{"compound": "FeCo₃Ni₂Zn₂N₂", "space_group": "Fmmm", "method": "PET-OMat-S (machine-learned potential)", "bulk modulus [GPa]": 160}
{"compound": "Rb₂CdF₄", "space_group": "I4/mmm", "method": "PBEsol", "bulk modulus [GPa]": 41}
{"compound": "Zr₃NbSi₂C₂", "space_group": "P3m1", "method": "PBEsol", "bulk modulus [GPa]": 176}
{"compound": "Ta₂WCN₂", "space_group": "Cm", "method": "PBEsol", "bulk modulus [GPa]": 372}
{"compound": "AlHfZn", "space_group": "I4mm", "method": "HSE06", "bulk modulus [GPa]": 98}
{"compound": "Ti₂Ni₅Pd", "space_group": "I4/mmm", "method": "EAM (force field)", "bulk modulus [GPa]": 125}
{"compound": "Mg₃Y₂Mn", "space_group": "P4/mmm", "method": "PBEsol", "bulk modulus [GPa]": 46}
{"compound": "Ti₃NbAl₂N₂", "space_group": "P3m1", "method": "PBEsol", "bulk modulus [GPa]": 173}
{"compound": "Hf2TeSeS8", "space_group": "P-1", "method": "rVV10", "bulk modulus [GPa]": 37}
{"compound": "Cu₄Si₂S₄TeSe", "space_group": "Cm", "method": "PBEsol", "bulk modulus [GPa]": 82}
{"compound": "Ag₃VTe₄", "space_group": "P4̄3m", "method": "PBEsol", "bulk modulus [GPa]": 22}
{"compound": "Cs2NaP", "space_group": "P63/mmc", "method": "PBEsol", "bulk modulus [GPa]": 9}
{"compound": "MoWO₃", "space_group": "R3c", "method": "HSE06", "bulk modulus [GPa]": 320}
{"compound": "Al₅P₃Bi₂", "space_group": "R3m", "method": "PBEsol", "bulk modulus [GPa]": 62}
{"compound": "Hf₂ZrRh", "space_group": "P4/mmm", "method": "HSE06", "bulk modulus [GPa]": 130}
{"compound": "Pd2Au7", "space_group": "P-31m", "method": "PET-OMat-S (machine-learned potential)", "bulk modulus [GPa]": 143}